Relaxed structures from a DFT study of interstitial H at the Frank partial of interstitial type in C (Fd-3m)

They can include metastable forms and reference structures, such as a clean host or a free molecule. Learned potentials proposed many of the starting structures, and made any amorphous part.

The defect in the dipole's cell (C624H, charge +1), relaxed in r2SCAN:
625
Lattice="13.1884 -13.3421 0.0001 13.2961 13.3421 0.0001 0 0 10.0687" pbc="T T T"
C 16.674 -8.164 0.004
C 16.702 -6.64 0.029
C 12.287 -6.46 0.007
C 18.184 -6.276 0.049
C 9.333 -6.063 0
C 13.764 -5.962 0.023
C 9.315 -4.499 0.026
C 19.702 -4.393 0.04
C 10.795 -3.913 0.046
C 15.318 3.938 0.043
C 12.339 4.425 0.049
C 16.792 4.549 0.011
C 12.348 5.966 0.022
C 7.928 6.237 0.049
C 13.823 6.473 0.005
C 9.408 6.619 0.029
C 9.435 8.147 0.004
C 18.213 -4.725 0.061
C 13.776 -4.42 0.05
C 15.274 -3.956 0.068
C 19.754 -2.868 0.058
C 15.3 -2.384 0.102
C 10.786 -2.345 0.08
C 7.783 -1.938 0.084
C 16.812 -1.922 0.133
C 12.295 -1.817 0.09
C 12.306 -0.25 0.117
C 13.811 0.259 0.12
C 13.823 1.827 0.089
C 9.321 1.919 0.127
C 18.313 2.035 0.051
C 10.824 2.388 0.098
C 15.329 2.365 0.079
C 6.37 2.735 0.092
C 10.844 3.952 0.067
C 6.425 4.312 0.071
C 7.902 4.678 0.068
C 16.784 -0.266 0.215
C 9.329 0.305 0.192
C 7.852 -0.167 0.294
C 18.221 0.341 0.343
C 5.327 -0.9 1.007
C 20.801 0.966 1.02
C 3.872 -0.722 1.073
C 22.201 -0.701 1.113
C 3.863 0.713 1.095
C 22.232 0.739 1.083
C 2.528 1.257 1.144
C 12.991 -12.577 1.16
C 15.846 -10.587 1.206
C 11.584 -10.527 1.191
C 13.006 -10.008 1.205
C 8.644 -8.678 1.214
C 13.014 -8.495 1.233
C 10.096 -8.058 1.229
C 14.474 -8.018 1.248
C 7.139 -6.287 1.238
C 7.118 -4.736 1.242
C 4.118 -3.129 1.189
C 21.951 -3.12 1.226
C 23.439 -2.754 1.208
C 5.548 -2.385 1.182
C 23.548 -1.251 1.156
C 24.907 1.278 1.155
C 20.577 2.453 1.165
C 4.155 3.109 1.224
C 21.995 3.168 1.185
C 18.999 4.799 1.234
C 18.977 6.344 1.235
C 11.631 8.017 1.248
C 16.013 8.088 1.229
C 13.09 8.502 1.233
C 17.471 8.718 1.216
C 13.093 10.016 1.205
C 14.514 10.54 1.19
C 14.482 12.074 1.152
C 13.099 12.585 1.16
C 17.394 -8.735 1.26
C 18.914 -6.87 1.311
C 10.077 -6.529 1.254
C 14.492 -6.497 1.276
C 15.976 -6.072 1.292
C 11.547 -5.961 1.271
C 20.421 -4.973 1.303
C 16 -4.527 1.318
C 11.541 -4.415 1.299
C 17.486 -4.128 1.332
C 8.569 -4.028 1.289
C 13.034 -3.897 1.314
C 8.537 -2.414 1.332
C 13.042 -2.341 1.343
C 19.086 -2.339 1.336
C 10.039 -1.83 1.349
H 19.321 -1.305 1.277
C 13.075 2.348 1.342
C 17.572 2.518 1.296
C 13.081 3.904 1.313
C 8.623 4.084 1.337
C 17.539 4.112 1.271
C 14.572 4.433 1.297
C 10.111 4.505 1.32
C 5.698 4.923 1.309
C 14.564 5.98 1.269
C 10.133 6.055 1.293
C 11.616 6.494 1.276
C 16.033 6.561 1.251
C 7.203 6.828 1.31
C 8.716 8.715 1.261
C 17.546 -2.545 1.359
C 14.553 -1.847 1.361
C 14.554 -0.269 1.393
C 10.064 -0.235 1.413
C 16.05 0.243 1.431
C 11.561 0.275 1.384
C 11.566 1.847 1.358
C 16.078 1.861 1.356
C 7.087 2.089 1.422
C 8.586 2.495 1.376
C 7.121 0.433 1.666
C 18.879 0.281 1.853
C 5.729 -0.067 2.157
C 20.337 0.255 2.209
C 4.633 1.046 2.343
C 13.667 -12.065 2.422
C 3.352 -2.725 2.434
C 3.245 -1.24 2.363
C 21.413 -1.034 2.359
C 1.854 -0.752 2.398
C 24.237 -0.747 2.409
C 1.849 0.755 2.406
C 24.241 0.764 2.403
C 22.855 1.259 2.371
C 22.75 2.749 2.436
C 12.422 12.073 2.422
C 13.709 -10.528 2.458
C 15.153 -10.05 2.47
C 10.865 -10.028 2.455
C 15.191 -8.552 2.502
C 10.839 -8.524 2.483
C 16.674 -8.163 2.522
C 12.287 -7.986 2.498
C 7.875 -6.721 2.497
C 16.702 -6.639 2.547
C 12.286 -6.461 2.525
C 9.334 -6.061 2.518
C 13.762 -5.965 2.54
C 9.316 -4.498 2.544
C 6.382 -4.309 2.49
C 6.322 -2.754 2.477
C 21.237 -2.531 2.479
C 18.377 2.208 2.516
C 4.863 2.515 2.477
C 19.807 2.846 2.464
C 19.748 4.389 2.484
C 16.795 4.545 2.537
C 21.198 5.09 2.482
C 12.348 5.966 2.539
C 16.777 6.104 2.516
C 13.823 6.473 2.523
C 9.408 6.62 2.548
C 18.242 6.77 2.496
C 13.819 7.998 2.497
C 9.434 8.148 2.523
C 18.216 8.302 2.483
C 10.913 8.55 2.502
C 15.267 8.545 2.482
C 15.237 10.047 2.454
C 10.946 10.051 2.472
C 12.388 10.534 2.458
C 18.186 -6.274 2.569
C 18.213 -4.719 2.587
C 13.772 -4.426 2.568
C 19.698 -4.375 2.594
C 15.268 -3.968 2.584
C 10.795 -3.913 2.564
C 19.757 -2.831 2.591
C 15.289 -2.407 2.614
C 10.786 -2.345 2.597
C 16.797 -1.977 2.647
C 7.783 -1.938 2.601
C 12.295 -1.818 2.606
C 12.305 -0.251 2.634
C 13.808 0.257 2.637
C 13.822 1.826 2.606
C 9.321 1.919 2.645
C 10.824 2.388 2.615
C 15.33 2.363 2.596
C 6.37 2.736 2.609
C 15.319 3.937 2.562
C 10.844 3.952 2.584
C 6.425 4.313 2.59
C 12.339 4.425 2.567
C 7.901 4.679 2.587
C 7.928 6.238 2.57
C 16.751 -0.356 2.743
C 9.329 0.305 2.709
C 7.852 -0.167 2.812
C 18.18 -0.054 2.947
C 5.327 -0.9 3.524
C 20.779 0.959 3.543
C 3.872 -0.721 3.59
C 22.211 -0.699 3.616
C 3.863 0.713 3.612
C 22.226 0.743 3.602
C 12.991 -12.576 3.677
C 15.846 -10.587 3.723
C 11.584 -10.527 3.709
C 13.006 -10.008 3.722
C 8.641 -8.681 3.735
C 10.095 -8.059 3.748
C 4.118 -3.129 3.707
C 21.948 -3.116 3.744
C 23.439 -2.753 3.724
C 5.548 -2.385 3.699
C 23.553 -1.25 3.661
C 2.528 1.258 3.662
C 24.907 1.279 3.673
C 20.563 2.442 3.705
C 4.155 3.11 3.742
C 21.99 3.165 3.708
C 16.014 8.087 3.747
C 17.471 8.717 3.734
C 13.093 10.017 3.722
C 14.514 10.54 3.707
C 14.483 12.074 3.669
C 13.1 12.585 3.676
C 17.394 -8.734 3.778
C 13.014 -8.494 3.751
C 14.475 -8.017 3.766
C 18.915 -6.867 3.83
C 10.076 -6.53 3.773
C 14.493 -6.496 3.794
C 7.14 -6.289 3.757
C 15.977 -6.069 3.811
C 11.546 -5.962 3.789
C 20.418 -4.964 3.829
C 7.118 -4.738 3.761
C 16 -4.523 3.839
C 11.54 -4.416 3.817
C 8.569 -4.028 3.807
C 13.033 -3.899 3.832
C 8.537 -2.414 3.849
C 17.597 2.429 3.822
C 13.081 3.903 3.83
C 17.552 4.083 3.792
C 14.573 4.431 3.814
C 10.111 4.506 3.837
C 19.002 4.79 3.758
C 5.699 4.925 3.827
C 14.565 5.978 3.787
C 10.133 6.056 3.811
C 18.977 6.339 3.756
C 11.615 6.494 3.793
C 16.034 6.559 3.771
C 7.202 6.832 3.832
C 11.631 8.017 3.766
C 13.09 8.502 3.75
C 8.714 8.719 3.779
C 17.49 -4.119 3.857
C 17.525 -2.534 3.898
C 13.04 -2.344 3.86
C 19.019 -2.154 3.929
C 14.549 -1.852 3.879
C 10.039 -1.83 3.866
C 14.545 -0.275 3.909
C 10.063 -0.235 3.931
C 11.561 0.274 3.901
C 11.567 1.847 3.875
C 16.085 1.835 3.852
C 7.087 2.089 3.94
C 13.076 2.347 3.859
C 8.585 2.495 3.893
C 8.622 4.085 3.855
C 16.034 0.224 3.951
C 18.976 -0.479 4.218
C 7.121 0.433 4.183
C 5.729 -0.067 4.674
C 20.36 0.082 4.674
C 13.667 -12.065 4.939
C 3.244 -1.24 4.88
C 21.456 -1.038 4.867
C 1.853 -0.752 4.915
C 24.238 -0.747 4.924
C 1.849 0.756 4.923
C 24.239 0.763 4.92
C 4.633 1.046 4.86
C 22.851 1.257 4.888
C 12.423 12.073 4.937
C 13.709 -10.527 4.975
C 10.864 -10.03 4.973
C 15.153 -10.049 4.988
C 15.192 -8.551 5.019
C 10.838 -8.525 5.001
C 16.675 -8.16 5.04
C 12.287 -7.986 5.015
C 7.872 -6.728 5.016
C 12.286 -6.461 5.042
C 9.333 -6.064 5.036
C 6.381 -4.31 5.007
C 6.321 -2.755 4.995
C 3.352 -2.725 4.952
C 21.239 -2.519 4.995
C 4.863 2.515 4.995
C 22.749 2.746 4.955
C 19.79 2.796 4.995
C 19.732 4.353 5.008
C 21.192 5.078 5.002
C 16.781 6.095 5.03
C 13.823 6.473 5.04
C 18.242 6.767 5.015
C 13.819 7.998 5.014
C 9.433 8.151 5.04
C 18.216 8.3 5.001
C 15.267 8.545 4.999
C 10.913 8.551 5.019
C 15.237 10.047 4.971
C 10.946 10.052 4.988
C 12.388 10.535 4.975
C 16.704 -6.635 5.065
C 18.187 -6.267 5.088
C 13.763 -5.963 5.058
C 18.213 -4.706 5.106
C 9.315 -4.5 5.062
C 13.773 -4.423 5.086
C 19.689 -4.344 5.106
C 15.269 -3.96 5.104
C 10.795 -3.914 5.081
C 19.742 -2.765 5.125
C 15.29 -2.395 5.137
C 10.786 -2.346 5.115
C 7.783 -1.938 5.118
C 12.294 -1.818 5.124
C 13.825 1.823 5.12
C 18.344 1.973 5.101
C 10.824 2.387 5.132
C 15.338 2.355 5.109
C 6.37 2.736 5.127
C 15.323 3.929 5.075
C 10.844 3.952 5.101
C 6.425 4.314 5.107
C 12.339 4.425 5.083
C 16.8 4.527 5.055
C 7.901 4.68 5.105
C 12.348 5.966 5.056
C 7.927 6.241 5.087
C 9.407 6.622 5.065
C 16.789 -1.937 5.17
C 12.304 -0.251 5.152
C 16.777 -0.313 5.247
C 9.329 0.304 5.226
C 13.807 0.255 5.155
C 9.321 1.918 5.162
C 7.852 -0.167 5.329
C 18.252 0.139 5.364
C 5.327 -0.9 6.041
C 3.872 -0.721 6.107
C 22.227 -0.704 6.136
C 3.863 0.713 6.129
C 22.218 0.733 6.114
C 20.762 0.917 6.055
C 12.99 -12.577 6.194
C 15.847 -10.587 6.24
C 11.584 -10.528 6.226
C 13.006 -10.008 6.24
C 4.117 -3.13 6.223
C 23.441 -2.753 6.241
C 5.548 -2.385 6.216
C 23.562 -1.252 6.182
C 2.528 1.258 6.179
C 24.905 1.278 6.19
C 20.557 2.412 6.218
C 21.986 3.153 6.226
C 13.093 10.017 6.239
C 14.514 10.54 6.224
C 14.482 12.075 6.186
C 13.099 12.585 6.193
C 8.637 -8.689 6.253
C 17.395 -8.733 6.295
C 13.014 -8.494 6.268
C 10.093 -8.063 6.265
C 14.475 -8.015 6.283
C 18.914 -6.864 6.346
C 10.075 -6.532 6.29
C 14.494 -6.494 6.311
C 7.137 -6.293 6.274
C 15.979 -6.065 6.329
C 11.546 -5.962 6.306
C 20.414 -4.948 6.343
C 7.117 -4.74 6.278
C 11.54 -4.416 6.334
C 8.569 -4.029 6.324
C 13.033 -3.897 6.35
C 21.947 -3.114 6.261
C 4.155 3.11 6.259
C 13.082 3.903 6.346
C 17.545 4.061 6.315
C 14.573 4.429 6.329
C 18.995 4.777 6.275
C 5.699 4.926 6.344
C 14.566 5.977 6.302
C 10.133 6.056 6.327
C 18.975 6.331 6.273
C 11.616 6.494 6.309
C 16.035 6.556 6.285
C 7.2 6.839 6.345
C 11.631 8.017 6.282
C 16.014 8.086 6.262
C 13.09 8.502 6.267
C 8.713 8.723 6.295
C 17.471 8.717 6.25
C 16.002 -4.515 6.356
C 17.491 -4.104 6.375
C 17.527 -2.508 6.417
C 8.537 -2.414 6.366
C 13.041 -2.342 6.379
C 10.039 -1.83 6.383
C 14.549 -1.846 6.397
C 14.552 -0.27 6.424
C 10.063 -0.235 6.448
C 11.561 0.274 6.418
C 11.567 1.846 6.392
C 16.08 1.843 6.379
C 13.077 2.347 6.374
C 17.577 2.439 6.352
C 8.586 2.494 6.41
C 8.623 4.084 6.371
C 10.111 4.505 6.353
C 19.021 -2.107 6.464
C 16.048 0.239 6.46
C 7.087 2.088 6.456
C 18.984 -0.436 6.735
C 7.121 0.432 6.7
C 5.729 -0.067 7.191
C 20.365 0.075 7.209
C 3.244 -1.24 7.397
C 21.46 -1.041 7.387
C 1.853 -0.752 7.432
C 24.24 -0.748 7.444
C 1.849 0.755 7.44
C 24.237 0.761 7.436
C 4.633 1.046 7.377
C 22.846 1.253 7.405
C 13.667 -12.065 7.456
C 13.709 -10.528 7.492
C 10.864 -10.031 7.49
C 15.153 -10.049 7.504
C 15.192 -8.551 7.536
C 10.838 -8.526 7.518
C 12.287 -7.986 7.532
C 7.871 -6.73 7.532
C 6.381 -4.31 7.523
C 6.321 -2.755 7.511
C 3.352 -2.725 7.468
C 21.241 -2.519 7.515
C 4.863 2.515 7.512
C 22.748 2.742 7.471
C 19.785 2.787 7.509
C 19.731 4.347 7.521
C 21.19 5.075 7.517
C 16.778 6.096 7.546
C 18.24 6.767 7.529
C 13.819 7.998 7.53
C 18.216 8.3 7.516
C 10.914 8.55 7.535
C 15.267 8.544 7.515
C 15.236 10.047 7.487
C 10.948 10.051 7.505
C 12.389 10.534 7.492
C 12.424 12.073 7.457
C 16.675 -8.16 7.556
C 16.704 -6.634 7.582
C 12.286 -6.461 7.559
C 18.187 -6.266 7.603
C 9.332 -6.065 7.552
C 13.763 -5.962 7.575
C 18.213 -4.702 7.62
C 9.315 -4.5 7.578
C 13.775 -4.421 7.603
C 19.689 -4.341 7.621
C 15.27 -3.956 7.621
C 10.795 -3.914 7.598
C 19.74 -2.752 7.646
C 10.786 -2.345 7.632
C 7.783 -1.938 7.635
C 12.295 -1.817 7.642
C 13.822 1.826 7.638
C 18.33 1.979 7.626
C 10.824 2.388 7.649
C 15.328 2.362 7.627
C 6.37 2.735 7.643
C 15.318 3.933 7.592
C 10.845 3.952 7.618
C 6.425 4.312 7.623
C 12.339 4.425 7.6
C 16.795 4.534 7.568
C 7.902 4.679 7.619
C 12.348 5.966 7.573
C 7.927 6.238 7.6
C 13.823 6.472 7.556
C 9.408 6.62 7.58
C 9.434 8.149 7.555
C 15.293 -2.388 7.655
C 16.794 -1.925 7.687
C 12.306 -0.25 7.669
C 9.329 0.304 7.743
C 13.809 0.258 7.67
C 9.322 1.918 7.679
C 16.782 -0.299 7.763
C 7.852 -0.167 7.846
C 18.249 0.176 7.879
C 5.327 -0.9 8.558
C 3.872 -0.721 8.624
C 3.863 0.713 8.646
C 22.22 0.731 8.636
C 20.765 0.917 8.578
C 12.99 -12.577 8.711
C 11.585 -10.528 8.742
C 4.117 -3.129 8.74
C 5.548 -2.385 8.733
C 23.56 -1.254 8.703
C 22.224 -0.708 8.659
C 2.528 1.257 8.696
C 24.906 1.277 8.706
C 20.558 2.414 8.731
C 21.987 3.154 8.741
C 14.514 10.54 8.741
C 14.482 12.074 8.704
C 13.098 12.585 8.712
C 15.846 -10.587 8.757
C 13.007 -10.008 8.756
C 8.638 -8.688 8.767
C 17.394 -8.735 8.811
C 13.014 -8.494 8.785
C 10.094 -8.062 8.781
C 14.475 -8.016 8.8
C 10.075 -6.531 8.806
C 14.494 -6.494 8.827
C 7.137 -6.291 8.789
C 15.979 -6.066 8.845
C 11.546 -5.962 8.823
C 20.419 -4.973 8.849
C 7.117 -4.739 8.794
C 8.569 -4.029 8.84
C 21.953 -3.12 8.777
C 23.443 -2.756 8.758
C 4.155 3.109 8.776
C 17.539 4.076 8.826
C 14.571 4.432 8.846
C 18.994 4.784 8.787
C 14.564 5.979 8.82
C 10.133 6.055 8.844
C 18.975 6.335 8.786
C 11.616 6.494 8.826
C 16.033 6.56 8.8
C 11.631 8.017 8.799
C 16.013 8.088 8.778
C 13.09 8.502 8.784
C 8.716 8.716 8.81
C 17.47 8.718 8.767
C 13.093 10.017 8.756
C 18.915 -6.87 8.86
C 16.003 -4.516 8.872
C 11.541 -4.415 8.851
C 17.491 -4.109 8.889
C 13.035 -3.895 8.866
C 17.531 -2.507 8.931
C 8.537 -2.414 8.883
C 13.043 -2.34 8.896
C 10.039 -1.83 8.9
C 14.553 -1.842 8.914
C 14.554 -0.266 8.941
C 11.562 0.275 8.935
C 11.567 1.847 8.91
C 16.074 1.855 8.896
C 13.076 2.348 8.893
C 8.586 2.494 8.927
C 17.568 2.47 8.861
C 13.081 3.904 8.864
C 8.623 4.084 8.888
C 10.111 4.505 8.87
C 5.698 4.923 8.859
C 7.203 6.828 8.854
C 19.024 -2.135 8.988
C 10.064 -0.235 8.965
C 16.047 0.252 8.976
C 7.087 2.089 8.973
C 7.121 0.432 9.217
C 18.985 -0.387 9.311
C 5.729 -0.067 9.708
C 20.367 0.087 9.744
C 3.244 -1.24 9.914
C 21.445 -1.047 9.911
C 1.853 -0.752 9.949
C 4.633 1.046 9.894
C 22.855 1.255 9.92
C 13.666 -12.066 9.973
C 13.709 -10.528 10.009
C 15.153 -10.05 10.022
C 10.867 -10.03 10.005
C 10.839 -8.524 10.034
C 12.288 -7.986 10.049
C 7.872 -6.726 10.047
C 6.381 -4.309 10.04
C 6.321 -2.754 10.028
C 3.352 -2.725 9.986
C 21.243 -2.541 10.028
C 24.234 -0.748 9.964
C 1.849 0.755 9.957
C 24.24 0.762 9.952
C 4.863 2.515 10.029
C 22.753 2.746 9.985
C 19.789 2.811 10.016
C 19.733 4.362 10.032
C 21.193 5.082 10.032
C 18.241 6.771 10.044
C 13.819 7.998 10.048
C 18.216 8.303 10.033
C 15.267 8.545 10.033
C 15.236 10.047 10.005
C 10.947 10.051 10.023
C 12.388 10.534 10.011
C 12.421 12.072 9.977
C 15.191 -8.553 10.053
C 16.776 6.105 10.062
C 10.914 8.549 10.053
